PBEsol predicts that orthorhombic Y2MgO4 in No. 74 (remark: doubtful) has a harmonic mean of the directional hole effective masses of 1.914 m_e. rev-vdW-DF2 predicts that triclinic CdAu2GeSe2S2 in No. 1 has a harmonic mean of the directional hole effective masses of 0.671 m_e. r2SCAN gives monoclinic Mg2SiGeN4 in No. 7 a harmonic mean of the directional hole effective masses of 1.667 m_e, a Γ-point frequency of the computational cell's topmost phonon branch of 894.1 cm^-1 and an E_mix (ref. MgSiN2 and MgGeN2, both Pna21) of 2.766 meV atom⁻¹. r2SCAN predicts that orthorhombic In2ScN3 in No. 44 has a harmonic mean of the directional hole effective masses of 1.089 m_e. MS-B86bl gives rhombohedral TiZr2S3Se3 in No. 146 a harmonic mean of the directional hole effective masses of 0.280 m_e. PBEsol+D3(BJ) predicts that Ga2S5 in I4/m (remark: doubtful) has a harmonic mean of the directional hole effective masses of 0.850 m_e. r2SCAN gives tetragonal YSi2TaO8 in No. 119 a harmonic mean of the directional hole effective masses of 2.505 m_e. LDA gives monoclinic GaBrI2 in No. 12 a harmonic mean of the directional hole effective masses of 0.820 m_e, an arithmetic mean of the Voigt and Reuss shear moduli of 5.21 GPa, an aggregate Young's modulus Y (VRH) of 13.40 GPa and a Poisson's ratio (Voigt–Reuss–Hill average) of 0.287. LDA gives monoclinic Sr4BrCl7 in No. 6 (remark: doubtful) a harmonic mean of the directional hole effective masses of 1.262 m_e. PBEsol predicts that tetragonal CuNa2PS4 in No. 121 has a harmonic mean of the directional hole effective masses of 1.291 m_e. LAK gives tetragonal ZnLuAsO in No. 129 (remark: doubtful) a harmonic mean of the directional hole effective masses of 0.374 m_e. PBEsol gives tetragonal Ca4AsTe2Cl in No. 139 a harmonic mean of the directional hole effective masses of 0.591 m_e, an arithmetic mean of the Voigt and Reuss shear moduli of 23.66 GPa, an aggregate Young's modulus Y (VRH) of 58.75 GPa, an elastic stiffness coefficient c11 of 96.91 GPa and an elastic stiffness coefficient c12 of 15.95 GPa. r2SCAN gives rhombohedral Zn2CaSO6 in No. 148 (remark: doubtful) a harmonic mean of the directional hole effective masses of 3.447 m_e. PBEsol predicts that tetragonal MgCu2Sr2O2S2 in No. 139 (remark: doubtful) has a harmonic mean of the directional hole effective masses of 0.746 m_e. r2SCAN-L predicts that ZrCoAs in F-43m has a harmonic mean of the directional hole effective masses of 1.252 m_e. LDA predicts that monoclinic Ca2Sb2O7 in No. 12 has a harmonic mean of the directional hole effective masses of 1.982 m_e. HSE06 gives LuVN2 in P63/mmc (remark: doubtful: the gap is so narrow that the bands may be inverted) a harmonic mean of the directional hole effective masses of 0.222 m_e. AM05 predicts that orthorhombic Li2Cs3Br5 in No. 44 has a harmonic mean of the directional hole effective masses of 1.121 m_e. PBEsol predicts that cubic ZnRuLi2C6N6 in No. 225 has a harmonic mean of the directional hole effective masses of 1.718 m_e. PBEsol gives Cd5SeTe4 in R3m a harmonic mean of the directional hole effective masses of 0.124 m_e, an arithmetic mean of the Voigt and Reuss shear moduli of 14.28 GPa, an aggregate Young's modulus Y (VRH) of 38.54 GPa, an elastic stiffness coefficient c11 of 65.80 GPa and an elastic stiffness coefficient c12 of 33.01 GPa. LDA gives triclinic Ga2AsPSe6Te2 in No. 1 a harmonic mean of the directional hole effective masses of 0.251 m_e. r2SCAN gives monoclinic CdC2N2Se2 in No. 15 (remark: doubtful) a harmonic mean of the directional hole effective masses of 1.466 m_e. PBEsol gives rhombohedral In2LuKBr6 in No. 146 a harmonic mean of the directional hole effective masses of 1.476 m_e, an arithmetic mean of the Voigt and Reuss shear moduli of 3.06 GPa, an aggregate Young's modulus Y (VRH) of 8.52 GPa, an elastic stiffness coefficient c11 of 22.82 GPa and an elastic stiffness coefficient c12 of 18.61 GPa. PBEsol gives tetragonal La3O4Cl in No. 123 (remark: doubtful) a harmonic mean of the directional hole effective masses of 1.849 m_e.